Calculated properties

We ran DD-r2SCAN on a niobium–silicon defect pair (Nb_Hf–Si_Hf) in monoclinic HfO2 [P21/c, no. 14] (overall spin moment 1 μB when the defect charge is +2, 0 μB when it is +1) (remark: the same atoms are lower as another defect; such values missed their lab check) and found that its effective vibrational energy ħΩ of the charge +2 state along the +2/+1 configuration coordinate is 29 meV, its E_rel (q = +1, from the q = +2 geometry) is 1.51 eV, its Huang–Rhys factor for lattice relaxation after the charge-state change +2 → +1, evaluated in charge state +1 is 42, its effective vibrational energy ħΩ of the charge +1 state along the +2/+1 configuration coordinate is 32 meV and its luminescence band width at 0 K for capture of an electron by the defect with charge +2 is 0.60 eV.